| Crystal | Space group | System | Functional | Remark | Result |
|---|---|---|---|---|---|
| WO₃(001) (monoclinic phase, bare surface) | - | etch step *W + *OH + HCl(g) → *W-Cl + H2O(g) (HCl turning OH into H2O; once the site has reacted with 1 HCl), 1.08 nm^2 surface supercell | rev-vdW-DF2//r2SCAN+rVV10 | not checked against measurements; other bonds change too | energy of the separated products relative to the separated reactants, at the most favourable site found 0.28 eV |
| the aqueous cleavage of the Si-Ge bond of SiH2(GeH3)-GeH3 (a cluster model of SiGe) by F⁻ | - | 4 further explicit waters, etchant at 1 mol/L, associative path | r2SCAN-D4/SMD//B3LYP-D4 | this method missed its lab check; ωB97M-V's barriers for Ge and SiGe are far above those from measured etch rates | effective activation Gibbs energy at 25 °C (maximum rise above the lowest preceding minimum, reactants included) 74.1 kJ/mol; log10 of the reaction rate per bond in 1/s from the Eyring equation at 25 °C with 1 M etchant -0.2 |
| rutile TiO2 | P42/mnm | Os on Ti's site, charge 0, spin 1, about D2h symmetry, nucleus: O with 2 Ti at 1.90 to 1.97 Å and 1 Os at 2.01 Å, 2.01 Å from the atom with the most spin, mean of 4 alike | r2SCAN on HSE06 geometries | in a test radical the isotropic part was over 25% off the all-electron value | isotropic hyperfine parameter a for ¹⁷O -3.93 MHz; anisotropic ¹⁷O hyperfine coupling constant b (A∥ = a + 2b) -4.17 MHz |
| CH(CH₃)CH₂CH₂CH₂CH₂ ring adsorbed on the silicon-terminated (210) face of HfSi (axes ordered b < c < a) | - | - | detailed balance with unit sticking on r2SCAN+rVV10//rev-vdW-DF2 | the same calculation in rev-vdW-DF2 missed its lab check on binding energies | log10 k_des (s⁻¹) at 200 °C 9.8; log10 k_des (s⁻¹) at 300 °C 11.0; log10 k_des (s⁻¹) at 400 °C 11.8 |
| a-TeO₂ | - | reaction Te-O + H2O → Te-OH + H-O of one molecule with one Te-O bond, in the transition-state structure for one 2.11 Å bond of the attacked TeO4 unit, selected for a low-energy TS, the leaving O bridging 2 Te at an angle of 125° | r2SCAN+rVV10 | a learned potential made the glass; other bonds change too | net charge on the attacked Te by Bader partitioning 2.32 e; atoms-in-molecules (AIM) net charge of the leaving oxygen -1.24 e; Bader charge of the molecule-derived O -1.26 e; partial charge (Bader) on the transferred H 0.65 e |
| the reaction Al(N(CH3)2)3* + NiCl2* → Al(N(CH3)2)3Cl* + NiCl* on Al-terminated NiAl(100) | - | - | optB88-vdW//rev-vdW-DF2 | the same calculation in rev-vdW-DF2 missed its lab check; close to its periodic image, so may depend on the cell's size | E_act vs. separately adsorbed reactants 0.94 eV |
| amorphous Al₂O₃ with 7.2 OH groups/nm² | - | Ru atom (in a molecule with no bond to the surface; bonded to 10 C) of intact adsorbed (benzene)(1,3-cyclohexadiene)ruthenium, adsorbed at an areal density of 0.90/nm² | PBEsol ΔSCF on r2SCAN+rVV10 geometries | its lab check passed, but had no case like this; one small patch, and a learned potential made the glass; the surface is metastable, as it has a lower form; its calibration, in a metal, may not carry over; less sure for a transition metal in a compound | Ru 3d5/2 binding energy (referenced to the vacuum level of the adsorbate-free surface, calibrated to one measured line) 284.75 eV |
| amorphous Ga-Zn oxide (Ga:Zn = 1:2) | - | Zn atom (bonded to 3 O; 3.89 Å from the defect) at an O vacancy (charge 0; the missing O was bonded to 1 Ga and 3 Zn; nearest metals Zn at 1.6 Å, Zn at 1.7 Å, Ga at 1.8 Å, Zn at 2.3 Å and Zn at 3.5 Å) | HSE06 on r2SCAN geometries | such values missed their lab check; a learned potential made the glass | ⁶⁷Zn NMR quadrupolar coupling parameter C_Q 47.1 MHz |
| Si DB (back bonds: 2 Si, 1 O) + S near the HfO₂/Si(001) interface | - | depth 0.5 Å in the Si, upper (001) face against HfO₂, interface 1 | r2SCAN | one site in one model; the site was built around H, so may be tight; a lower structure may be missing; the passivant also bonds to other atoms; not checked against measurements | energy required to remove the S atom to a free neutral atom at fixed defect charge 0 4.11 eV; energy required to remove the S atom to a free neutral atom at fixed defect charge -1 4.91 eV; sulfur binding energy referenced to the free atom for a Fermi level in the middle of the silicon band gap (positive when bound) 4.51 eV; BE relative to gas-phase atomic S (EC − EF = 0 in Si, positive = favorable binding) 4.89 eV |
| bare SrO-terminated tetragonal SrTiO₃(001) after adsorption of 2.5 HBr per nm² | - | 1.21 nm^2 surface supercell | r2SCAN+rVV10 | - | vacuum level offset between the modified and unmodified surfaces (modified minus unmodified), referenced to the bulk-like region of the slab 3.11 eV |
| Cl(ads) on the (Co,Si)-terminated (110) face of CoSi₂ | - | 1.2 Cl/nm², most stable site | r2SCAN+rVV10 on rescaled rev-vdW-DF2 geometries | the same calculation in rev-vdW-DF2 missed its lab check on pure metals | E_ads(Cl) with μ_Cl = E(HCl, g) − ½ E(H₂, g), negative if exothermic -1.16 eV |
| Ru(0001), with a quarter layer of O in hcp hollows (2×2) | - | surface Ru atom (bonded to O and 9 Ru, and to C of the adsorbate; 1.1 Å below the adsorbate-free surface's top heavy atom; one of 2 alike) beside intact adsorbed CF, coverage 0.99 per nm² | r2SCAN on r2SCAN+rVV10 geometries | at best metastable, as a reacted form is lower | Bader atomic charge q(Ru) in the electronic ground state 0.33 e; net Bader charge of the core-ionized ruthenium atom, core-hole charge included 0.00 e |
| the aqueous cleavage of the Ge-O bond of Ge(OH)3-OSiH3 (a cluster model of SiGe's oxide) by oxalic acid | - | 3 further explicit waters, etchant at 1 mol/L, associative path | PBE0-D3(BJ)/SMD//B3LYP-D4 | this method missed its lab check; the change with temperature is unreliable | log10 of the reaction rate per bond in 1/s from the Eyring equation at 80 °C with 1 M etchant 3.3 |
| the aqueous cleavage of the Ta-N bond of TaO(OH)2-NHTaO(OH)2 (a cluster model of the oxidised surface of a nitride of Ta) by HF with H3O⁺ | - | 3 further explicit waters, etchant at 1 mol/L, its parts already together, a path on which the metal first binds the new group | ωB97M-V/SMD//B3LYP-D4 | this method missed its lab check; the metal has fewer neighbors than in many solids, so may react far more easily than its film; the metal may hold too few waters; ωB97M-V's barriers on metals are below measured ones; forms with a further bridge, which can be much lower, were left out | implicit solvation contribution to the free energy barrier at 25 °C -15.0 kJ/mol; zero-point vibrational energy (ZPVE) contribution to the Gibbs energy of activation at 25 °C -5.1 kJ/mol; thermal contribution to the activation enthalpy (excluding zero-point energy) at 25 °C -0.1 kJ/mol; -TΔS term in the Gibbs free energy barrier at 25 °C 0.1 kJ/mol |
| interstitial H near the interface of Si3N4 on Si(111) | - | 5.4 Å into the amorphous Si3N4 from interface 1, bonded to 1 N at charge +1, bonded to 1 Si at charge -1 | HSE06 | one site in one model; its depth differs with its charge; this method missed its lab check | +1/-1 trap level above the silicon valence band edge 0.95 eV; E_CBM(Si) − ε(+1/-1) 0.17 eV; Et − Ev (+1/-1), a-Si₃N₄ 2.42 eV; depth of the (+1/-1) defect level below the conduction band edge of amorphous Si₃N₄ 2.03 eV |
| F_O in amorphous Ga-Zn oxide (Ga:Zn = 2:1) | - | O site, pre-defect bonds to Ga of 1.89/1.93/1.96 Å, EF = EC, vs. ½F₂ and ½O₂ | r2SCAN | a learned potential made the glass; not checked against measurements; one site in one model; includes a lasting rearrangement of the glass | defect formation energy, q = +1 -0.89 eV |
| p(2×2) asymmetric-dimer reconstruction of clean Ge(100) | - | C atom (bonded to 3 H and N; one of 8 alike) of intact adsorbed Hf(NMe2)4, adsorbed at an areal density of 0.78/nm² | r2SCAN ΔSCF on r2SCAN+rVV10 geometries | its lab check passed, but had no case like this | C 1s binding energy (referenced to the vacuum level of the adsorbate-free surface, calibrated to one measured line) 290.92 eV |
| Zn_6 on clean ZrN(100) | - | before reaction with the surface | r2SCAN+rVV10 | this method missed its lab check; a larger cell may hold a lower, longer shape; the program warned about an electronic state; the flat form isn't level | energy of the heaped or upright form relative to the flat-lying form 0.24 eV |
| homogeneous gas-phase protolytic reaction between Nb(CH₃)₃Cl₂ and CH₃OH producing Nb(CH₃O)(CH₃)₂Cl₂ and CH₄ | - | - | ωB97X-D3(BJ) | - | Nb–O internuclear separation for the new bond in the first-listed product 1.84 Å; MBO of the newly formed Nb–O bond in product 1 1.10; Hirshfeld atomic charge of niobium in product 1 0.80 e; r(H–C) for the bond formed in the second product 1.10 Å; Mayer bond order (MBO) of the newly formed H–C bond in the second product 1.00 |
| amorphous InGaO_x (In/Ga = 1/5) | - | O atom (neighbours Ga at 1.82 Å (which has 4 O), Ga at 1.83 Å (4 O), Ga at 2.08 Å (3 O); 3.13 Å from the defect) at an O vacancy holding one H (charge -1; as H on metal; the missing O was bonded to 4 Ga; nearest metals Ga at 1.4 Å, Ga at 1.8 Å, Ga at 2.3 Å, Ga at 2.5 Å and Ga at 3.3 Å) | LAK on r2SCAN geometries | such values missed their lab check; a learned potential made the glass; it may ionize in a larger cell; metals trap two of the electrons, and in HSE06 such forms are almost never as stable as charge +1; the sign means little, as η is near 1 | C_Q(¹⁷O) 4.91 MHz; η (EFG) 0.90 |
| molybdenum mononitride (MoN) | No. 62 | Cl hopping between interstitial positions, parallel to [010], the direction of highest diffusivity, in Cl₂ gas at 1 bar, treated as a dilute solid solution with no compound phases, at equilibrium Cl replaces one N and pushes it off its site | PBEsol + harmonic transition-state theory on rescaled r2SCAN geometries and vibrations | not checked against measurements; the defect's cell may have distorted, which slightly raises its energy; the small cell strains the interstitial, raising its energy; the small cell strains the saddle, raising its energy; an unconverged hop may be higher; a lower path may have been missed | log10 permeability in atoms/(m·s) at 100 °C -132.5; log10 permeability in atoms/(m·s) at 400 °C -65.8; log10 permeability in atoms/(m·s) at 800 °C -34.8 |
| clean Si(111)-2x2, adatom model | - | reaction H2S(g) → SH* + H* (dissociative adsorption; SH goes to the Si adatom and H to the Si rest atom) at an adatom and the nearest rest atom (bare Si and bare Si), periodic surface cell, 1.54 nm² | r2SCAN+rVV10 | - | d(S–Si) at the TS (bond formed) 2.62 Å; d(H–Si) at the TS (bond formed) 2.26 Å; TS bond length of the S–H bond that is cleaved 1.45 Å; lower bound on the imaginary frequency of the transition state 64 cm-1 |
| adsorbate-free W(100) | - | one impact of a neutral 15 eV He atom, θ = 0°, trajectory passing 1.86 Å from one outermost W and 1.91 Å from a second outermost W, substrate at 0 K | r2SCAN+rVV10 on r2SCAN geometries | not checked against measurements; a longer run might end differently; one trajectory, not a mean; too near zero to tell its sign | residual energy change of the relaxed slab with the He and everything it emitted, at rest, versus the pristine slab and the isolated projectile -0.02 eV |
| gaseous Mo(EtCp)2H | - | name: bis(ethylcyclopentadienyl)hydridomolybdenum | binary-encounter-Bethe (BEB) theory on G0W0 levels//ωB97X-D3(BJ) | not checked against measurements | total EI cross section (8 eV) 0.868 Å²; total EI cross section (10 eV) 2.58 Å²; total EI cross section (12 eV) 4.98 Å²; total EI cross section (15 eV) 10.3 Å²; total EI cross section (20 eV) 19.8 Å²; total EI cross section (30 eV) 33.1 Å² |